First-principles data

With r2SCAN, we obtain for the V-W-In compound V2WIn [P4/mmm] (with the lattice vectors of Ti2WIn) a net magnetic moment of 0.3 μB/atom.